Compound & Symmetry & Method & Result \\
\hline
SrPt & P63/mmc & r²SCAN & stiffness matrix element C$_{11}$ 87.3 GPa; stiffness matrix element C$_{12}$ 38.7 GPa; stiffness matrix element C$_{13}$ 45.7 GPa; stiffness matrix element C$_{33}$ 137 GPa; stiffness matrix element C$_{44}$ 24.7 GPa \\
orthorhombic Ni$_{12}$SiB$_{5}$ & Immm, No. 71 & r²SCAN & stiffness matrix element C$_{44}$ 58.7 GPa; stiffness matrix element C$_{55}$ 102 GPa; stiffness matrix element C$_{66}$ 119 GPa \\
orthorhombic vanadium tungsten boride (VWB$_{2}$) & Amm2, No. 38 & r²SCAN & stiffness matrix element C$_{11}$ 628 GPa; stiffness matrix element C$_{12}$ 185 GPa; stiffness matrix element C$_{13}$ 172 GPa; stiffness matrix element C$_{22}$ 563 GPa; stiffness matrix element C$_{23}$ 201 GPa; stiffness matrix element C$_{33}$ 634 GPa \\
tetragonal Y-Ga-Al compound Y$_{5}$GaAl$_{2}$ & I4/mcm, No. 140 & r²SCAN & stiffness matrix element C$_{11}$ 111 GPa; stiffness matrix element C$_{12}$ 29.5 GPa; stiffness matrix element C$_{13}$ 43.4 GPa; stiffness matrix element C$_{33}$ 65.2 GPa; stiffness matrix element C$_{44}$ 44.0 GPa; stiffness matrix element C$_{66}$ 40.7 GPa \\